Computed values

r²SCAN+rVV10 run on vitreous Na2Si2O5, reaction Na-O + H2O → Na-OH + H-O of one molecule with one Na-O bond, at one 2.2 Å bond picked for a low transition state and for a low product, with the attacked Na bonded to 3 O, and the leaving O to 1 Si and 2 Na at angles of 87° and 145° to the bond, at the transition state (remark: a learned potential made the glass; other bonds change too; the product is barely a minimum) finished: QTAIM charge of the attacked Na center = 0.88 e, net atomic charge of the leaving O from Bader analysis = -1.51 e, Bader charge q of the O from the incoming molecule = -1.42 e, Bader charge on the transferred H atom = 0.65 e